DFT results

Ga5AgY (P4/mmm, No. 123) by r²SCAN (remark: metallic, and in good metals electrons carry most of the heat) -> Pugh's ratio B/G 2.63, longitudinal sound velocity 4.04 km/s, vt 2.03 km/s, average elastic wave velocity vm 2.28 km/s, ΘD 252 K, minimum lattice contribution to the thermal conductivity 0.63 W m-1 K-1
Zr6HfSc2 (C2/m, No. 12) by r²SCAN -> formation enthalpy 0.0 eV per atom
YFe3B4O12 (P3_121, No. 152) by HSE -> theoretical direct band gap 3.77 eV
Ba2GeAsP (P2_1/m, No. 11) by r2SCAN+rVV10 -> mean energy of the filled arsenic 4s states measured from the Fermi level -10.17 eV, As 4p orbital occupancy per atom 4.4, mean energy of the filled arsenic 4p states measured from the Fermi level -2.03 eV, P 3p orbital occupancy per atom 4.2, mean energy of the filled phosphorus 3p states measured from the Fermi level -2.67 eV
TaCuSrS4 (P2_1/m, No. 11) by r2SCAN+rVV10 shifted to the HSE06 gap -> direct-transition absorption onset at α = 1 × 10⁴ cm⁻¹ 3.06 eV, theoretical onset energy in excess of the band gap Eg 0.11 eV, direct-transition absorption onset at α = 10 × 10⁴ cm⁻¹ 3.39 eV, direct absorption coefficient at 589 nm 0.00 per μm, ideal solar cell efficiency for a 0.5 μm thick absorber with direct absorption only 3.8 %
CrTiB4 (Immm, No. 71) by r²SCAN -> width of the energy range where the principal components of Re ε differ in sign 0.00 eV, avg. Im ε_inter for λ from 800 to 2500 nm 35
Sn4PtPd3Ca2 (P-4m2, No. 115) by r²SCAN -> mean atoms-in-molecules (AIM) charge on Ca 1.46 e, mean atoms-in-molecules (AIM) charge on Pd -0.93 e, mean atoms-in-molecules (AIM) charge on Pt -1.17 e, mean atoms-in-molecules (AIM) charge on Sn 0.26 e
Au4ZnIn (P21/m) by r²SCAN -> minimum Au–Zn interatomic distance 2.57 Å, minimum Au–In interatomic distance 2.78 Å, first-neighbor distance r(Au–Au) 2.84 Å
Sn3InMg2 (P4/mmm, No. 123) by r²SCAN -> width of the energy range where the principal components of Re ε differ in sign 0.00 eV, avg. Im ε_inter for λ from 800 to 2500 nm 63
ordered Na0.75Li0.25At (Cmmm, No. 65) by HSE -> theoretical direct band gap 3.44 eV, theoretical band gap with SOC 2.44 eV, theoretical smallest same-k valence-to-conduction gap with SOC 2.44 eV
In5Rh2La (Immm, No. 71) by r²SCAN (remark: metallic, and in good metals electrons carry most of the heat) -> Pugh's ratio B/G 3.23, longitudinal sound velocity 3.70 km/s, vt 1.73 km/s, average elastic wave velocity vm 1.95 km/s, ΘD 205 K, minimum lattice contribution to the thermal conductivity 0.50 W m-1 K-1
MnTl2Cl4 (P2_1/m, No. 11) by r2SCAN+U+rVV10 shifted to the HSE06 gap -> index of refraction for b-polarized light (589 nm) 1.96, refractive index at 589 nm nearly parallel to a* 1.99, refractive index at 589 nm at 4° to the c axis 2.04